Computed values

With HSE06, we obtain for Ag4CsK3O4 in Imm2, No. 44 (remark: doubtful: it includes the strain energy of another functional's geometry) an E_mix (ref. CsAgO and KAgO, both I4/mmm) of 18.12 meV per atom.